Computed values

According to r²SCAN, interstitial F in amorphous InGaZnO4 (cooled at 3 K/ps) (charge -1, as a fluoride ion, with F bonded to Ga at 1.93 Å, Zn at 2.12 Å, Zn at 2.23 Å) (remark: a learned potential made the glass) has a highest harmonic wavenumber of the defect with the host atoms frozen of 401 cm^-1 and an atoms-in-molecules (AIM) charge on that fluorine atom of -0.80 e.